Calculated properties

With NEVPT2, we obtain for CsGaF4 in P4/mmm a ⁴A2→⁴T2 transition energy of Cr³⁺ of 1.77 eV and a ⁴A2→⁴T1(F) transition energy of Cr³⁺ of 2.92 eV.
Calculations on Sr6YSc(BO3)6 in R-3 with NEVPT2 yield a ⁴A2→⁴T2 transition energy of Cr³⁺ of 2.06 eV and a ⁴A2→⁴T1(F) transition energy of Cr³⁺ of 3.07 eV.